{"formula": "tetragonal Pt4Pd3Ti", "sg": "I4/mmm", "xc": "the RPA on formation and cohesion (on r2SCAN's orbitals)", "cohesive energy by the RPA [eV per atom]": 5.18}
{"formula": "tetragonal TlBa2", "sg": "I4/mmm", "xc": "the RPA on formation and cohesion (on r2SCAN's orbitals)", "cohesive energy by the RPA [eV per atom]": 2.25, "formation energy by the RPA [eV per atom]": -0.312}
{"formula": "rhombohedral SrZrB2O6", "sg": "R-3", "xc": "the RPA on formation and cohesion (on r2SCAN's orbitals)", "cohesive energy by the RPA [eV per atom]": 6.51}
{"formula": "GaLiSi2O6 clinopyroxene", "sg": "C2/c", "xc": "the RPA on formation and cohesion (on r2SCAN's orbitals)", "cohesive energy by the RPA [eV per atom]": 5.54, "formation energy by the RPA [eV per atom]": -2.76}
{"formula": "chalcopyrite SnZnP2", "sg": "I-42d", "xc": "the RPA on formation and cohesion (on r2SCAN's orbitals)", "cohesive energy by the RPA [eV per atom]": 3.06}
{"formula": "B2 FeSi", "observed": "FeSi (P213): formation enthalpy -19 kcal/mol (298 K)", "xc": "the RPA on formation and cohesion (on r2SCAN's orbitals)", "cohesive energy by the RPA [eV per atom]": 4.62, "formation energy by the RPA [eV per atom]": -0.277}
{"formula": "hexagonal Rh6HfGe3P", "sg": "P-6m2", "xc": "the RPA on formation and cohesion (on r2SCAN's orbitals)", "cohesive energy by the RPA [eV per atom]": 5.67, "formation energy by the RPA [eV per atom]": -0.66}
{"formula": "tetragonal Zn3Co", "sg": "I4/mmm", "xc": "the RPA on formation and cohesion (on r2SCAN's orbitals)", "cohesive energy by the RPA [eV per atom]": 1.88}
{"formula": "cubic InRuY3", "sg": "Pm-3m", "xc": "the RPA on formation and cohesion (on r2SCAN's orbitals)", "cohesive energy by the RPA [eV per atom]": 4.49}
{"formula": "Föppl-structure Li2O2", "observed": "formation enthalpy -151.2 kcal/mol (298 K)", "xc": "the RPA on formation and cohesion (on r2SCAN's orbitals)", "cohesive energy by the RPA [eV per atom]": 3.55, "formation energy by the RPA [eV per atom]": -1.604}
{"formula": "monoclinic ordered Ba1.5Ca0.5PCl", "sg": "Cm", "xc": "the RPA on formation and cohesion (on r2SCAN's orbitals)", "cohesive energy by the RPA [eV per atom]": 3.88, "formation energy by the RPA [eV per atom]": -1.89}
{"formula": "trigonal Ti3TeS5", "sg": "P3m1", "xc": "the RPA on formation and cohesion (on r2SCAN's orbitals)", "cohesive energy by the RPA [eV per atom]": 4.59}